Computed values

We ran HSEsol on a 2D sheet of CrPCl (+3% uniaxial strain in its plane, at right angles to a shortest lattice vector, other dimensions held) and found that its calculated electronic band gap is 1.70 eV.

When PbCdPF in P4/nmm is calculated with r²SCAN0, the calculated direct band gap is 2.385 eV.

We ran PET-OMAD-S (machine-learned potential) on Rb2SbNbO6 in Fm-3m and found that its Voigt–Reuss–Hill shear modulus is 111.4 GPa, its VRH Young's modulus is 273.4 GPa, its C$_{11}$ is 343.6 GPa, its C$_{12}$ is 78.54 GPa, its C$_{44}$ is 99.23 GPa and its Poisson's ratio from the Hill-averaged bulk and shear moduli is 0.227.

We ran PBEsol on orthorhombic AuSn$_4$ in Ccce, #68 (on the lattice of PdSn4) and found that its nearest-neighbor distance averaged over all atoms is 2.812 Å and its ⟨d$_{NN}$⟩ (Au site, 8-fold coordination) is 2.835 Å.

We ran PBEsol on orthorhombic ZrPtSi$_4$ in Amm2, #38 (at 3 GPa) and found that its longest center-to-vertex distance in the Zr coordination polyhedron is 2.797 Å and its volume change is -2.078 %.

We ran PBE on Ca2NiGe3 in Pnnm and found that its maximum local spin moment is 0.000 Bohr magnetons.

We ran PBE on trigonal V$_2$Al$_9$Pb$_3$ in P-3m1, #164 and found that its maximum local spin moment is 0.000 Bohr magnetons.

We ran PBEsol on tetragonal NbTi$_2$MoN$_4$ in P4/mmm, #123 (at 8 GPa) and found that its average DOS within approximately ±0.2 eV of the Fermi level is 0.515 states/eV per atom.

We ran LAK on trigonal HfSn$_2$S$_3$Se$_3$ in P3m1, #156 and found that its orientationally averaged effective hole mass (harmonic average) is 0.319 m0.

When trigonal ordered Ge$_{0.5}$Si$_{0.5}$N in P3m1, #156 is calculated with GW (G0W0@PBE), the calculated direct band gap is 2.377 eV.

We ran LAK on WS3 in P-421m and found that its m$_e$* is 1.35 m0.

When cubic Re$_2$CoSi in F-43m, #216 (on the lattice of Mn2CoSi) is calculated with PET-OMat-S (machine-learned potential), the C$_{11}$ is 554.5 GPa, the C$_{12}$ is 628.9 GPa and the C$_{44}$ is 140.7 GPa.

We ran PBEsol on trigonal SrBi$_2$O$_6$ in P-31m, #162 (-1.5% uniaxial strain along [0001]) and found that its lowest q = 0 optical phonon frequency ν$_{opt}$ (minus sign if imaginary) is 80.95 cm-1, its average high-frequency dielectric constant is 4.526 and its zero-frequency electronic refractive index (directional average) is 2.127.

We ran PET-OMat-S (machine-learned potential) on InGa2AlSb4 in Pmm2 and found that its Voigt–Reuss–Hill shear modulus is 24.07 GPa, its VRH Young's modulus is 60.55 GPa, its Poisson's ratio from the Hill-averaged bulk and shear moduli is 0.258, its Vickers hardness predicted by an empirical model is 3.635 GPa, its aggregate compressional wave velocity V$_P$ is 3.824 km/s and its S-wave velocity of the polycrystalline material is 2.185 km/s.

We ran RPBE on CdSnO3 in R32 (remark: doubtful: it includes the strain energy of another functional's geometry) and found that its formation energy is -1.18 eV/atom.

When TiMo2ReTe8 in P-6m2 is calculated with LDA, the average DOS within approximately ±0.4 eV of the Fermi level is 0.442 states/eV per atom.

When Ti2VWSi8 in C222 (-1% biaxial strain in the (001) plane) is calculated with CHGNet 0.3.0 (machine-learned potential), the E$_{strained}$ − E$_{unstrained}$ is 1.729 meV atom⁻¹ and the average in-plane stress (σ$_{xx}$ + σ$_{yy}$)/2 (tensile > 0) is -2.200 GPa.

When cubic KBi$_2$ in Fd-3m, #227 is calculated with optB88-vdW, the formation energy is -0.36 eV/atom.

We ran PET-OMAD-S (machine-learned potential) on rhombohedral ordered Al$_{0.5}$In$_{0.5}$ in R-3m, #166 and found that its energy per atom referenced to the P4/mmm atomic arrangement is 6.997 meV atom⁻¹.

When orthorhombic InGaAlP$_3$ in Imm2, #44 (+2% biaxial strain in the (001) plane, other dimensions held) is calculated with PBE, the calculated electronic band gap is 1.15 eV.

When monoclinic Na$_2$Ni$_3$P$_2$Cl$_2$ in C2/c, #15 is calculated with PBEsol, the formation energy is -0.56 eV/atom.

We ran PET-MAD-S 1.6 (machine-learned potential) on NaCl-type lutetium monosulfide and found that its aggregate compressional wave velocity V$_P$ is 4.471 km/s, its S-wave velocity of the polycrystalline material is 2.465 km/s and its Debye temperature from elastic wave velocities is 304.4 K.

We ran GW (G0W0@PBE) on orthorhombic AlB$_3$N$_4$ in Pmm2, #25 (at 4.5 GPa) and found that its calculated direct band gap is 4.272 eV.

When hexagonal ordered In$_{0.5}$Ga$_{0.5}$S$_{0.5}$Se$_{0.5}$ in P-6m2, #187 (+1.5% biaxial strain in the (0001) plane) is calculated with r²SCAN+D4, the atomic volume is 26.1 Å3/atom.

We ran revPBE+D3(BJ) on AgAlSSe in R3m (-3% biaxial strain in the (0001) plane) and found that its atomic volume is 22.0 Å3/atom.

When SnO2 in P3121 is calculated with r²SCAN+D3(BJ) (remark: doubtful: it includes the strain energy of another functional's geometry), the relative energy E$_{rel}$ (reference: P6222 structure) is -101.3 meV atom⁻¹.

When tetragonal TiNbC$_2$ in P4/mmm, #123 (+4.5% biaxial strain in the (001) plane, other dimensions held) is calculated with PBEsol, the nearest-neighbor distance averaged over all atoms is 2.187 Å, the d$_{min}$(C–first shell) is 2.187 Å and the longest center-to-vertex distance in the C coordination polyhedron is 2.290 Å.

We ran PBEsol on orthorhombic NbWV$_2$O$_8$ in Cmm2, #35 (spins ferromagnetic) and found that its atomic volume is 10.6 Å3/atom.

We ran PBEsol on orthorhombic MgYLuGe$_2$ in Cmmm, #65 and found that its formation energy is -0.81 eV/atom.

When rhombohedral ordered NaTa$_{0.5}$Nb$_{0.5}$O$_3$ in R3, #146 is calculated with PBE, the lowest q = 0 optical phonon frequency ν$_{opt}$ (minus sign if imaginary) is 79.34 cm-1 and the average high-frequency dielectric constant is 5.192.

When monoclinic MnZnSe$_2$ in C2/m, #12 (-1% biaxial strain in the (001) plane) is calculated with LDA, the net magnetic moment μ is 0.00 μB/atom.

We ran PBEsol on tetragonal ordered InAs$_{0.5}$Sb$_{0.5}$ in P-4m2, #115 and found that its atomic volume is 31.1 Å3/atom.